dissociation of adsorbed COOH into CO2* and H* on Si-terminated t-MoSi2(112) (tetragonal) / harmonic transition-state theory on r2SCAN+rVV10//rev-vdW-DF2 (remark: the same calculation in rev-vdW-DF2 missed its lab check on barriers) / log10 of the forward rate constant in s⁻¹ at 200 °C 12.0 / log10 of the forward rate constant in s⁻¹ at 300 °C 12.2 / log10 of the forward rate constant in s⁻¹ at 400 °C 12.4 / common logarithm of the rate constant of the back reaction in s⁻¹ per site, at 300 °C and unit coverages 4.2
zinc blende ZnO with Cd on 50% of the cation sites, stress-free, one quasi-random Zn24Cd24O48 cell / r2SCAN (remark: not checked against measurements) / a 4.801 Å
amorphous Ga-Zn-O with Ga:Zn = 1:5, Zn atom (bonded to 5 O at 2.03 to 2.09 Å), defect-free, melt-quenched sample 2 / r2SCAN (remark: such values missed their lab check; a learned potential made the glass; the sign means little, as η is near 1) / ⁶⁷Zn quadrupole coupling constant (C_Q) 10.6 MHz / quadrupolar asymmetry parameter η_Q 0.91
t-HfO2:Nd (P42/nmc) with 6.25% Nd on the cation sublattice and 1.56% charge-compensating V_O on the O sublattice, unstressed, disorder represented by a single Hf30Nd2O63 quasirandom cell / PBEsol (remark: the same calculation in r2SCAN+rVV10 missed its lab check; the tetragonal cell is distorted, and is tetragonal only on average) / orientationally averaged static dielectric constant, clamped cell 40.5 / smallest principal component of the clamped static dielectric tensor 25.0 / intermediate principal low-frequency dielectric constant at constant strain, ionic plus electronic 34.1 / largest principal low-frequency dielectric constant, clamped (fixed strain) 62.3
bare m-HfO2(-111) surface, ordered monolayer of the sulfonic acid C18H38O3S (R-SO3H → RSO3* + H*, R = octadecyl, H* on a surface anion) / BEEF-vdW on rev-vdW-DF2 geometries (remark: not checked against measurements; a small difference, which magnifies errors) / ΔE_rxn per additional molecule for a coverage change from 2.29 to 4.58 nm⁻² (exothermic if negative) -1.5 eV
a-In-Ga-O (In:Ga = 1:5) containing an O_i defect, site that at defect charge 0 hosts a peroxo group, with two O–Ga bonds of 1.91 and 2.07 Å from one O and two of 1.98 and 2.29 Å from the other / r2SCAN (remark: a learned potential made the glass; not checked against measurements, and a related check on crystals missed; a single hole may be bound too weakly; one site in one model) / E_CBM - E(0/-) 0.79 eV / E_CBM - E(-/2-) 1.10 eV / acceptor ionization energy (0/-) 1.30 eV / E(-/2-) - E_VBM 0.99 eV
gaseous MnH(CO)3, name: tricarbonylhydridomanganese / ωB97M-V//ωB97X-D3(BJ) (remark: not checked against measurements; a ground state's spin is unsure) / first vertical ionization energy 7.40 eV / adiabatic IE 6.72 eV
amorphous In-Ga-Zn-O (In:Ga:Zn = 3:1:2), In atom (bonded to 5 O; 2.86 Å from the defect) at interstitial H (charge +1; as a hydroxyl; nearest metals In at 2.4 Å, In at 2.6 Å, In at 2.8 Å, In at 2.9 Å and In at 3.4 Å) / r2SCAN (remark: not checked against measurements; a learned potential made the glass; without the cell's charged background, about 0.2 eV higher per unit of positive charge; with the core hole its sign may differ) / initial-state contribution to the In 1s binding energy shift from the average over In atoms in the defect-free film 0.17 eV / change in the atom's initial-state In 1s binding energy on introducing the defect -0.03 eV